nordenskiöldine (CaB2SnO6) / GGA-PBE / total (electronic + ionic) dielectric constant 9
hexagonal NbTa2CN2 (#187) / DFT-LDA (remark: doubtful: it includes the strain energy of another functional's geometry) / formation energy per atom -1.2 eV per atom
monoclinic TaPtS4 (#10) / r2SCAN meta-GGA / average DOS within approximately ±0.2 eV of the Fermi level 0.562 states/eV per atom
orthorhombic Ga3PAsSb (#44) / GGA-PBE / average volume per atom 25 Å³/atom
MoSnSi (P3212) / MACE-MPA-0 (machine-learned potential) / formation energy per atom 0.1 eV per atom
cubic perovskite YAlO3 (Pm-3m) / MACE-MPA-0 (machine-learned potential) / formation energy per atom -3.3 eV per atom; vs measured: YAlO3 (perovskite, Pnma): formation enthalpy = -1813.4 kJ/mol (298 K)
ZrSnS4, sheet, +1% uniaxial strain in its plane, at right angles to a shortest lattice vector / GGA-PBE (remark: without LO-TO splitting) / top zone-centre optical mode 334 cm⁻¹
fcc germanium / PET-OMat-S (machine-learned potential) / isotropic shear modulus μ (Hill approximation) 28.17 GPa / VRH Young's modulus 75.01 GPa / elastic constant C11 98.39 GPa / elastic constant C12 62.08 GPa / elastic constant C44 37.81 GPa; vs measured: Ge (Fd-3m): shear modulus = 56.46 GPa, Young's modulus = 132 GPa
orthorhombic Ta2MoS8 (#65) / PET-OMAD-S (machine-learned potential) (remark: without LO-TO splitting) / top zone-centre optical mode 470 cm⁻¹
trigonal In5GaN6 (#156), -1% [0001] uniaxial strain / GGA-PBE / average volume per atom 15 Å³/atom
trigonal In2AlP2As (#156) / LAK / average volume per atom 26 Å³/atom
hexagonal ZnLa2P2Te (#187) / PBE0@PBE / calculated Eg 2.6 eV